Simulation summary

We ran r²SCAN-D4//ωB97X-D3(BJ) on dissociative electron attachment to gas-phase P(SH) giving SH⁻ and P (remark: not checked against measurements; a ground state's spin is unsure) and found that its 0 K thermochemical limit for the reaction is 0.64 eV.
We ran ωB97M-V//ωB97X-D3(BJ) on the gas-phase EI fragmentation pathway CF₃CH₂I + e⁻ → CF₃CH₂ + I⁺ + 2e⁻ (parent molecule: 1,1,1-trifluoro-2-iodoethane) and found that its 0 K thermochemical limit for the reaction is 12.59 eV.
We ran B2GP-PLYP-D3(BJ)//ωB97X-D3(BJ) on the dipolar dissociation (DD) channel e⁻ + SiOFBr → F⁻ + [SiOBr]⁺ + e⁻ (gas phase) (remark: not checked against measurements) and found that its 0 K thermochemical limit for the reaction is 11.65 eV.
We ran CCSD(T)//ωB97X-D3(BJ) on the electron-attachment-induced fragmentation of vapor-phase SiOFBr into SiOBr⁻ and neutral F (remark: not checked against measurements) and found that its 0 K thermochemical limit for the reaction is 2.81 eV.
We ran CCSD(T)//ωB97X-D3(BJ) on the gas-phase ion-pair formation e⁻ + AlMe(OtBu) → AlMe⁺ + OtBu⁻ + e⁻ (remark: not checked against measurements) and found that its 0 K thermochemical limit for the reaction is 9.43 eV.
We ran ωB97M-V//ωB97X-D3(BJ) on the electron-attachment-induced fragmentation of vapor-phase SbFBr₂ into SbFBr⁻ and neutral Br (remark: not checked against measurements; a ground state's spin is unsure) and found that its 0 K thermochemical limit for the reaction is 1.06 eV.
When gas-phase negative ion formation via e⁻ + SnH₃I → SnH₃ + I⁻ is calculated with B2GP-PLYP-D3(BJ)//ωB97X-D3(BJ) (remark: not checked against measurements), the 0 K thermochemical limit for the reaction is -0.11 eV.
We ran B2GP-PLYP-D3(BJ)//ωB97X-D3(BJ) on the gas-phase dissociative ionization e⁻ + Ta(NtBu)H → TaH + NtBu⁺ (rearranged) + 2 e⁻ (remark: not checked against measurements; a ground state's spin is unsure; lacks the spin-orbit correction) and found that its 0 K thermochemical limit for the reaction is 12.48 eV.
When the gas-phase ion-pair formation e⁻ + PbOF → PbO⁺ + F⁻ + e⁻ is calculated with r²SCAN-D4//ωB97X-D3(BJ) (remark: not checked against measurements), the 0 K thermochemical limit for the reaction is 8.79 eV.
When the gas-phase dissociative electron attachment e⁻ + Zr(SiH3)(OMe)3 → Zr(OMe)3⁻ + SiH3 is calculated with B2GP-PLYP-D3(BJ)//ωB97X-D3(BJ) (remark: not checked against measurements), the 0 K thermochemical limit for the reaction is 2.40 eV.
We ran r²SCAN-D4//ωB97X-D3(BJ) on the gas-phase dissociative electron attachment e⁻ + MoCl3(NEt2) → MoCl3 + NEt2⁻ (remark: not checked against measurements) and found that its 0 K thermochemical limit for the reaction is 2.29 eV.
When electron-impact cracking of Al(OH)₃ gas to Al(OH)₂⁺ + OH + 2e⁻ is calculated with B2GP-PLYP-D3(BJ)//ωB97X-D3(BJ) (remark: not checked against measurements; a structure keeps a stray imaginary mode), the 0 K thermochemical limit for the reaction is 12.72 eV.
When the gas-phase dissociative electron attachment e⁻ + SiCl2(NMe2) → SiCl(NMe2) + Cl⁻ is calculated with r²SCAN-D4//ωB97X-D3(BJ) (remark: not checked against measurements), the 0 K thermochemical limit for the reaction is -0.62 eV.
When the gas-phase dissociative ionization e⁻ + CF3C≡CH → CF3 + C2H⁺ + 2 e⁻ (parent molecule: 3,3,3-trifluoropropyne) is calculated with ωB97M-V//ωB97X-D3(BJ), the 0 K thermochemical limit for the reaction is 16.95 eV.
We ran ωB97M-V//ωB97X-D3(BJ) on the gas-phase dissociative electron attachment e⁻ + SiMe(OSiH3) → SiMe + SiH3O⁻ (remark: not checked against measurements) and found that its 0 K thermochemical limit for the reaction is 2.26 eV.
When the gas-phase dissociative ionization e⁻ + Si(OEt)3 → Si(OEt)2⁺ + OEt + 2 e⁻ is calculated with PBE0-D3(BJ)//ωB97X-D3(BJ) (remark: not checked against measurements; a structure keeps a stray imaginary mode), the 0 K thermochemical limit for the reaction is 10.91 eV.
When the gas-phase dissociative ionization e⁻ + SiS → Si + S⁺ + 2 e⁻ is calculated with ωB97M-V//ωB97X-D3(BJ) (remark: not checked against measurements), the 0 K thermochemical limit for the reaction is 16.77 eV.
We ran ωB97M-V//ωB97X-D3(BJ) on the gas-phase ion-pair formation e⁻ + BMe2(NEt2) → BMe2⁻ + NEt2⁺ (rearranged) + e⁻ (remark: not checked against measurements) and found that its 0 K thermochemical limit for the reaction is 10.34 eV.
When the gas-phase dissociative ionization e⁻ + RhCp(CO)(OH2) → Rh(CO)(OH2) + Cp⁺ + 2 e⁻ is calculated with PBE0-D3(BJ)//ωB97X-D3(BJ) (remark: not checked against measurements), the 0 K thermochemical limit for the reaction is 11.03 eV.
We ran ωB97M-V//ωB97X-D3(BJ) on the dipolar dissociation (DD) channel e⁻ + InCl₂(AsH₃) → Cl⁻ + [InCl(AsH₃)]⁺ + e⁻ (gas phase) (remark: not checked against measurements) and found that its 0 K thermochemical limit for the reaction is 6.86 eV.
When the gas-phase dissociative ionization e⁻ + SnMe2(NH2)2 → SnMe2(NH2)⁺ + NH2 + 2 e⁻ is calculated with CCSD(T)//ωB97X-D3(BJ) (remark: not checked against measurements), the 0 K thermochemical limit for the reaction is 9.48 eV.
When the gas-phase dissociative electron attachment e⁻ + CaMe2 → CaMe + CH3⁻ is calculated with B2GP-PLYP-D3(BJ)//ωB97X-D3(BJ) (remark: not checked against measurements), the 0 K thermochemical limit for the reaction is 2.06 eV.
We ran ωB97M-V//ωB97X-D3(BJ) on the gas-phase dissociative ionization e⁻ + B(OMe)3 → B(OMe)2 + OCH3⁺ (rearranged) + 2 e⁻ (remark: not checked against measurements) and found that its 0 K thermochemical limit for the reaction is 12.96 eV.
When the electron-attachment-induced fragmentation of vapor-phase RhHF₂ into RhF₂⁻ and neutral H is calculated with ωB97M-V//ωB97X-D3(BJ) (remark: not checked against measurements), the 0 K thermochemical limit for the reaction is -0.52 eV.
When the dipolar dissociation (DD) channel e⁻ + Si₂HCl₅ → Cl⁻ + [SiHCl₂SiCl₂]⁺ + e⁻ (gas phase) (parent molecule: pentachlorodisilane) is calculated with ωB97M-V//ωB97X-D3(BJ) (remark: not checked against measurements), the 0 K thermochemical limit for the reaction is 8.43 eV.
We ran ωB97M-V//ωB97X-D3(BJ) on the gas-phase dissociative ionization e⁻ + GaMe3(NHMe2) → GaMe3⁺ + HNMe2 + 2 e⁻ (remark: not checked against measurements) and found that its 0 K thermochemical limit for the reaction is 9.43 eV.
We ran CCSD(T)//ωB97X-D3(BJ) on the SnF₂(OH)⁻ + OH channel of dissociative attachment to SnF₂(OH)₂ in the gas phase (remark: not checked against measurements) and found that its 0 K thermochemical limit for the reaction is 0.04 eV.
When the gas-phase ion-pair formation e⁻ + SiMe3(O2CH) → SiMe2(O2CH)⁺ + CH3⁻ + e⁻ is calculated with ωB97M-V//ωB97X-D3(BJ) (remark: not checked against measurements), the 0 K thermochemical limit for the reaction is 9.55 eV.
We ran r²SCAN-D4//ωB97X-D3(BJ) on the gas-phase EI fragmentation pathway SnH(OH)₃ + e⁻ → Sn(OH)₃ + H⁺ + 2e⁻ (remark: not checked against measurements) and found that its 0 K thermochemical limit for the reaction is 16.46 eV.
When the gas-phase dissociative electron attachment e⁻ + GeCl3(NEt2) → GeCl2(NEt2) + Cl⁻ is calculated with r²SCAN-D4//ωB97X-D3(BJ) (remark: not checked against measurements), the 0 K thermochemical limit for the reaction is 0.04 eV.
We ran ωB97M-V//ωB97X-D3(BJ) on the gas-phase dissociative electron attachment e⁻ + NbCl2 → NbCl + Cl⁻ (remark: not checked against measurements) and found that its 0 K thermochemical limit for the reaction is 1.42 eV.
When the gas-phase dissociative electron attachment e⁻ + PHMe2 → PHMe⁻ + CH3 is calculated with B2GP-PLYP-D3(BJ)//ωB97X-D3(BJ) (remark: not checked against measurements), the 0 K thermochemical limit for the reaction is 2.21 eV.